Simulation summary

Task: estimate the r²SCAN+rVV10//rev-vdW-DF2 result for SiH4 adsorbed on Ru(10-15) precovered with 5.9 Si per nm² (1.35 nm² cell) (remark: the same calculation in rev-vdW-DF2 missed its lab check on clean surfaces; it may split as it lands).
Answer: energy of adsorption (negative = exothermic) -2.25 eV

Task: estimate the rev-vdW-DF2//r²SCAN+rVV10 result for RuCp2 adsorbed on amorphous Si3N4 with 4.3 F and 4.3 NH per nm² (non-dissociative adsorption, θ = 0.86 nm⁻²) (remark: not checked against measurements; one small patch, and a learned potential made the glass; the surface is metastable, as it has a lower form).
Answer: adsorption energy, defined as E(adsorbate/surface) − E(surface) − E(free adsorbate) -0.56 eV

Task: estimate the r²SCAN+rVV10//rev-vdW-DF2 result for CH3CH2I adsorbed on Rh(111) precovered with 1.9 (EtCp) per nm² (1.57 nm² cell) (remark: the same calculation in rev-vdW-DF2 missed its lab check on clean surfaces; the slab's lower magnetic state isn't used).
Answer: energy of adsorption (negative = exothermic) -1.28 eV

Task: estimate the r²SCAN+rVV10//rev-vdW-DF2 result for H2* on Si-terminated NiSi2(111) precovered with 13.0 Si*/nm² (periodic surface cell of 1.15 square nanometres) (remark: the same calculation in rev-vdW-DF2 missed its lab check on clean surfaces).
Answer: energy of adsorption (negative = exothermic) -0.06 eV and coverage-induced change in adsorption energy from the clean surface (positive if weaker) -0.02 eV

Q: What does rev-vdW-DF2//r²SCAN+rVV10 give for α-cristobalite SiO2(101) with 4.9 F per nm² and adsorbed N2 (non-dissociative adsorption, θ = 0.61 nm⁻²) (remark: not checked against measurements)?
A: The adsorption energy, defined as E(adsorbate/surface) − E(surface) − E(free adsorbate) is -0.12 eV.

Q: What does ωB97M-V//r²SCAN+rVV10 give for H2O2 adsorbed on hydroxylated monoclinic HfO2(001), with 7.6 bridging OH per nm² (coverage 0.95 per nm², intact) (remark: not checked against measurements)?
A: The adsorption energy, defined as E(adsorbate/surface) − E(surface) − E(free adsorbate) is -1.18 eV.

Q: What does rev-vdW-DF2 give for CH3 on I-precovered Mo(110) (6.2 I/nm²) (periodic surface cell of 1.12 square nanometres) (remark: this method missed its lab check on clean surfaces)?
A: The energy of adsorption (negative = exothermic) is -2.00 eV and the coverage-induced change in adsorption energy from the clean surface (positive if weaker) is 0.69 eV.

Q: What does RPBE//rev-vdW-DF2 give for the RuCl2(CO)3 adsorbate on the Al termination of RuAl(100) with an existing CH3CH(CH2)CH3 adlayer (1.9 CH3CH(CH2)CH3 nm⁻²) (periodic surface cell of 1.07 square nanometres) (remark: the same calculation in rev-vdW-DF2 missed its lab check on clean surfaces; it may split as it lands)?
A: The energy of adsorption (negative = exothermic) is -2.75 eV.

Q: What does RPBE-D3//r²SCAN+rVV10 give for trisilylamine adsorbed on Ge(100)-(2×1), with one Cl on each dimer atom (coverage 0.78 per nm², intact) (remark: not checked against measurements; at best metastable, as a reacted form is lower in r2SCAN+rVV10)?
A: The adsorption energy, defined as E(adsorbate/surface) − E(surface) − E(free adsorbate) is -0.30 eV.